Simulation summary

rhombohedral ordered In2Se0.5S0.5 [#166], (2+2) SL by BEEF-vdW (remark: doubtful: it includes the strain energy of another functional's geometry) => heat of formation -0.3 eV/atom
trigonal In2NiPdPt2Y2 [#156], (2+2) SL by hybrid DFT (HSE06) (remark: doubtful: it includes the strain energy of another functional's geometry) => heat of formation -1.0 eV/atom
ordered GeSe0.5Te0.5, two-dimensional crystal by DFT (LDA) => heat of formation 0.0 eV/atom
monoclinic HgIn4SSeTe [#10], (3+3) SL by DFT (PBEsol) => heat of formation -0.3 eV/atom
orthorhombic PbPt5 [#65] by r2SCAN+SOC (remark: doubtful: it includes the strain energy of another functional's geometry) => heat of formation 0.0 eV/atom
monoclinic Au2Cl8CsK [#5], (1+1) SL by DFT (r2SCAN) => heat of formation -1.1 eV/atom
PbSnSSe [Cm] by optB88-vdW (remark: doubtful: it includes the strain energy of another functional's geometry) => heat of formation -0.6 eV/atom
orthorhombic AsHgP [#51], (1+1) SL by DFT (PBEsol) => heat of formation 0.1 eV/atom
ordered In0.5Ga0.5Se, two-dimensional crystal by DFT (LDA) => heat of formation -0.5 eV/atom
Ti2Fe2Ir2AlGa [P-4m2], 2 + 2 superlattice by rMS-RPBEl => heat of formation -0.8 eV/atom
hexagonal CoCrGe [#194] by DFT (PBEsol) => heat of formation -0.1 eV/atom
triclinic HKO3S [#2] by revTPSS (remark: doubtful: it includes the strain energy of another functional's geometry) => heat of formation -1.3 eV/atom
trigonal Cu2KNaTe2 [#164] by hybrid DFT (HSE06) => heat of formation -0.7 eV/atom
tetragonal GeNi2SiZr [#107], (1+1) SL by r2SCAN-L (remark: doubtful: it includes the strain energy of another functional's geometry) => heat of formation -0.6 eV/atom
Fe2In [P-3m1] by hybrid DFT (HSE06) (remark: doubtful: it includes the strain energy of another functional's geometry) => heat of formation 0.2 eV/atom
hexagonal LuN4Ta2Y [#187], (2+2) SL by DFT (r2SCAN) => heat of formation -1.7 eV/atom